Simulation summary

## CoTc [P4/mmm, No. 123]
GGA-PBE results
density: 10.56 g/cm³
mean distance to the nearest neighbour: 2.572 Å
mean distance from Tc to its 12 nearest neighbours: 2.593 Å
mean distance from Co to its 12 nearest neighbours: 2.593 Å

## α-CdSO4 [Pmn21, No. 31], (100) facet, slab thickness = 9.9 Å
GGA-PBEsol results
electron affinity: 5.0 eV

## zinc blende AlAs, (110) facet, slab thickness = 4.1 Å
GGA-PBE results
electron affinity: 3.7 eV
measured: AlAs (F-43m): electron affinity = 3.5 eV (approximate value)

## stannite Cu2ZnGeS4 [I-42m, No. 121], neutral S-site vacancy, supercell size: 32 atoms, reference: pure elements
PW91 results
remark: doubtful: it includes the strain energy of another functional's geometry
formation energy: 1.9 eV

## HfTiO4 [P2/c], (001) surface, 5.1 Å film
GGA-PBE results
mean distance to the nearest neighbour: 1.923 Å
distance between the film's outermost nuclei: 3.585 Å
shortest distance between two atoms: 1.814 Å

## HfTiGeSi3, (100) film, about 9 Å thick (on the ordered crystal's own axes), with Pt for the outermost Ge
GGA-PBEsol results
mean distance to the nearest neighbour: 2.538 Å
height between the outermost atoms: 6.708 Å
distance from a replaced site to the nearest atom of the rest of the film: 2.539 Å

## Cs2Na2PBr [P4mm, No. 99], substitutional Pb on the Na site, dopant: Pb, 25%
GGA-PBE results
calculated widest gap near the Fermi level: 0.385 eV
calculated gap between filled and empty levels: 0.266 eV

## orthorhombic SrF2, (010) facet, slab thickness = 3.8 Å
DFT-LDA results
ionization potential: 8.8 eV
measured: SrF2 (Fm-3m): ionisation energy = 10.96 eV (printed as work function, Fermi energy plus half the gap)

## half-Heusler ScNiSb, neutral Sb-site vacancy, 48-atom host supercell
DFT-LDA results
remark: doubtful
net spin moment of the cell: 0.001 μB
largest spin moment on one atom: 0.000 μB

## Ge2Bi2Te5 [Cm, No. 8]
PET-OMat-S (machine-learned potential) results
volume: 34 Å³/atom

## AlCl3, Ge substituting for Al in a sheet, 12.5% Ge
GGA-PBEsol results
ionization potential: 6.3 eV

## ordered LiCl0.5Br0.5 [R-3m, No. 166], neutral Br-on-Cl antisite defect, 28-atom host supercell
GGA-PBE results
mean outward shift of the defect site's first shell of neighbours: 0.078 Å
largest shift of a host atom: 0.080 Å

## InBNSb [R3m, No. 160], (11-20) facet, slab thickness = 7.2 Å
GGA-PBEsol results
work function: 4.5 eV

## ordered AlP0.8As0.2 [Imm2, No. 44]
GGA-PBEsol results
volume: 21 Å³/atom

## SrCaN [P2/m, No. 10], (110) facet, slab thickness = 9.5 Å
GGA-PBEsol results
work function: 2.3 eV

## ordered Zr0.8Ti0.2C [C2/m, No. 12], neutral C-site vacancy (next to 2 Ti and 4 Zr), 30-atom host supercell
GGA-PBEsol results
mean outward shift of the defect site's first shell of neighbours: 0.097 Å
largest shift of a host atom: 0.152 Å